DFT results

| Crystal | Space group | Case | Functional | Remark | Result |
|---|---|---|---|---|---|
| wurtzite aluminum nitride | - | Cd_Al center, most favourable atomic arrangement for each defect charge | DFT-HSE06 | not checked against measurements | transition level above the valence band top at a hydrostatic volume change of -1.5% (0/-1) 1.010 eV; transition level above the valence band top at a hydrostatic volume change of +1.5% (0/-1) 0.996 eV; transition level above the valence band top at -2% biaxial strain in the (001) plane (0/-1) 1.075 eV; transition level above the valence band top at +2% biaxial strain in the (001) plane (0/-1) 0.903 eV; transition level above the valence band top at -1% strain under uniaxial stress along [100] in the most favourable orientation (0/-1) 1.022 eV; transition level above the valence band top at +1% strain under uniaxial stress along [100] in the most favourable orientation (0/-1) 0.984 eV |
| diamond cubic Si | Fd-3m | Ga on Si's site next to Ga on Si's site, in its lowest form at each charge | DFT-HSE06 | - | transition level above the valence band top at a hydrostatic volume change of -1.5% (0/-1) 0.533 eV; transition level above the valence band top at a hydrostatic volume change of +1.5% (0/-1) 0.577 eV; transition level above the valence band top at -2% biaxial strain in the (001) plane in the most favourable orientation (0/-1) 0.453 eV; transition level above the valence band top at +2% biaxial strain in the (001) plane in the most favourable orientation (0/-1) 0.442 eV; transition level above the valence band top at -1% strain under uniaxial stress along [110] in the most favourable orientation (0/-1) 0.492 eV; transition level above the valence band top at +1% strain under uniaxial stress along [110] in the most favourable orientation (0/-1) 0.536 eV |